Task: estimate the rVV10 result for Ni3Pd (space group Pmmn) (spins ferromagnetic) (remark: doubtful: it includes the strain energy of another functional's geometry).
Answer: formation energy 0.07 eV atom⁻¹

Task: estimate the r2SCAN result for SnSi3Ge4 (space group Pm) (remark: doubtful: it includes the strain energy of another functional's geometry).
Answer: formation energy 0.09 eV atom⁻¹

Task: estimate the PBEsol result for CrTi2VC4 (space group C2/m).
Answer: formation energy -0.59 eV atom⁻¹

Q: What does RPBE give for rhombohedral ScBiFe2O6 (space group R3)?
A: The formation energy is -1.64 eV atom⁻¹.

Q: What does MACE-MPA-0 (machine-learned potential) give for monoclinic ScGaO3 (space group C2/m)?
A: The formation energy is -2.78 eV atom⁻¹.

Q: What does r2SCAN give for TiYTa2O8 (space group C2)?
A: The formation energy is -3.28 eV atom⁻¹.

Q: What does rev-vdW-DF2 give for trigonal ScB2N3 (space group P3m1)?
A: The formation energy is -0.73 eV atom⁻¹.

Q: What does MACE-MPA-0 (machine-learned potential) give for Al5N2P2As (space group I-4m2) (remark: doubtful: it relaxed to a cell whose proportions differ from the given one's by over 8%)?
A: The formation energy is -0.70 eV atom⁻¹.